Computed values

Crystal  Space group  System  Functional  Calculated E_gap [eV]
CaPdF5  C2/c  -  vdW-DF2  0.00
indium bismuth oxide (InBiO₄)  Cmmm  biaxially strained by -0.75% in the (001) plane  DFT (PBEsol)  0.00
Na8Se3S  Pm-3m  -  PBEsol+D3(BJ)  2.08
hafnium platinum sulfide (HfPt₃S₈)  P3̄m1  constrained to the TiPt₃S₈ lattice  HSE06+D3(BJ)  0.34
1T-tantalum disulfide  -  +2.4% [112̄0] uniaxial strain  DFT (r2SCAN)  0.00
KRb₃AuICl₂  Pm  -  hybrid DFT (HSE06)  3.72
hafnium ruthenium phosphide (HfRu₂P₂)  I4/mmm  -  DFT (r2SCAN)  0.00
intermetallic HfRhPt  P6₃/mmc  -  DFT (PBEsol)  0.00